Computed values

| crystal | symmetry | case | theory | remark | result |
|---|---|---|---|---|---|
| Ta2WMn (001) surface | Pmma | d_slab = 8.8 Å | PBEsol+DMFT | - | largest lasting moment of a d shell in the paramagnet 0.235 μB; largest instantaneous moment of a d shell 1.856 μB; mass enhancement of the quasiparticles 1.125 |
| Fe11Si5 | Pm-3m | V substituting for Si (site 1 of 3), 20% V | PBEsol+DMFT | - | largest lasting moment of a d shell in the paramagnet 2.349 μB; largest instantaneous moment of a d shell 2.611 μB |
| Co4NiCu | R3 | Al substitutional on Co (next to 6 Co, 3 Cu and 3 Ni), substituted fraction x = 1/16 | PBEsol+DMFT | - | largest lasting moment of a d shell in the paramagnet 1.016 μB; largest instantaneous moment of a d shell 1.659 μB |
| B2 TiCo | Pm-3m | Sb substitutional on Ti, substituted fraction x = 1/16 | PBEsol+DMFT | - | largest lasting moment of a d shell in the paramagnet 0.603 μB; largest instantaneous moment of a d shell 1.625 μB |
| rock-salt PbTe | Fm-3m | vanadium substitutional on Pb, substituted fraction x = 1/16 | PBEsol+DMFT | - | largest lasting moment of a d shell in the paramagnet 3.157 μB; largest instantaneous moment of a d shell 3.285 μB |
| Fe2CoPt3 | Cmmm | - | PBEsol+DMFT | - | largest lasting moment of a d shell in the paramagnet 2.749 μB; largest instantaneous moment of a d shell 2.927 μB |
| HfMn2P2 (100) surface | I4/mmm | d_slab = 3.8 Å | PBEsol+DMFT | - | largest lasting moment of a d shell in the paramagnet 3.299 μB; largest instantaneous moment of a d shell 3.506 μB |
| Ni3CuAl2 | P4/mmm | - | PBEsol+DMFT | - | largest lasting moment of a d shell in the paramagnet 0.068 μB; largest instantaneous moment of a d shell 0.950 μB; mass enhancement of the quasiparticles 1.242 |
| AgCoF4 | Cmmm | Sn substitutional on Co, substituted fraction x = 1/4 | PBEsol+DMFT | not the ground state; doubtful: the run may have ended in a false, metastable or unconverged electronic or spin state | largest lasting moment of a d shell in the paramagnet 2.887 μB; largest instantaneous moment of a d shell 2.907 μB |
| Ti4SiN2 | Cmcm | C substitutional on N, substituted fraction x = 1/12 | PBEsol+DMFT | - | largest lasting moment of a d shell in the paramagnet 0.119 μB; largest instantaneous moment of a d shell 1.559 μB |
| Ir2CoGa4 | R-3m | - | PBEsol+DMFT | - | largest lasting moment of a d shell in the paramagnet 0.307 μB; largest instantaneous moment of a d shell 1.426 μB |
| MgVCo2 | P4/mmm | - | PBEsol+DMFT | - | largest lasting moment of a d shell in the paramagnet 0.394 μB; largest instantaneous moment of a d shell 1.863 μB |
| Mo2Ir3Co3 | Amm2 | - | PBEsol+DMFT | - | largest lasting moment of a d shell in the paramagnet 0.414 μB; largest instantaneous moment of a d shell 1.774 μB; mass enhancement of the quasiparticles 1.542 |
| Ca2MnSnSe4 | P2/m | - | PBEsol+DMFT | - | largest lasting moment of a d shell in the paramagnet 4.876 μB; largest instantaneous moment of a d shell 4.888 μB |
| MgCo6P4 | P-6m2 | S substitutional on P (9-fold site), substituted fraction x = 1/12 | PBEsol+DMFT | - | largest lasting moment of a d shell in the paramagnet 0.168 μB; largest instantaneous moment of a d shell 1.374 μB |
| Fe7Al4Ge6 | Im-3m | - | PBEsol+DMFT | - | largest lasting moment of a d shell in the paramagnet 1.125 μB; largest instantaneous moment of a d shell 1.949 μB |